tetragonal CuAl5 (P4/mmm, no. 123) / LDA / E_f: -0.06 eV atom⁻¹
trigonal Ti2GeO6 (P321, no. 150), spin polarisation off / r²SCAN / E_f: -2.79 eV atom⁻¹
tetragonal LaNiRuGe2 (P4/nmm, no. 129) / r²SCAN / E_f: -0.71 eV atom⁻¹
cubic Zr6Rh7Al16 (Fm-3m, no. 225) / r²SCAN / E_f: -0.90 eV atom⁻¹
monoclinic AlAs3O6 (Cc, no. 9) / r²SCAN+rVV10 / E_f: -1.69 eV atom⁻¹
CsUSbO6 (Imma) / r²SCAN / E_f: -2.49 eV atom⁻¹
Ba3Pt4As4 (Immm) / r²SCAN / E_f: -0.96 eV atom⁻¹
LiScSb (P4/nmm) / r²SCAN+rVV10 / E_f: -0.86 eV atom⁻¹